Simulation summary

Ag$_{12}$Sn$_{3}$Sb (Pmm2, orthorhombic), Mg atom occupying an Ag lattice site (site 3 of 8), doped with 4.17% magnesium / LDA / density of states within about 0.4 eV of the Fermi energy 0.245 states/eV per atom
ordered W$_{0.6}$Mo$_{0.4}$ (Fmmm, orthorhombic), (010) facet, 8.9 Å thick / r²SCAN / work function 4.80 eV
Nb2WMo2 (C2/m), (100) surface, 13.0 Å film / GGA-PBEsol / mean nearest-neighbour distance 2.656 Å / geometric slab thickness excluding atomic radii 11.41 Å / shortest interatomic distance 2.575 Å
Ni$_{3}$PtPd$_{2}$Au$_{2}$ (Fmm2, orthorhombic) / EAM (force field) / bulk elastic modulus 166 GPa